DFT results

| formula | space group | system | functional | surface energy γ [J/m2] |
|---|---|---|---|---|
| LiIrGa | P63/mmc | (21-30) surface | DFT-r2SCAN | 1.27 |